CaY₂S₄ (Pnma) by r²SCAN -> VB1–VB2 splitting 0.00 eV
LaCu₇O₁₂ (Im3̄) by r²SCAN -> La 5d orbital occupancy per atom 1.1, barycentre of the filled part of the La 5d band referenced to the valence band edge E_v -3.42 eV, La 4f orbital occupancy per atom 0.2, barycentre of the filled part of the La 4f band referenced to the valence band edge E_v -2.20 eV, Cu 3d orbital occupancy per atom 9.0, barycentre of the filled part of the Cu 3d band referenced to the valence band edge E_v -3.35 eV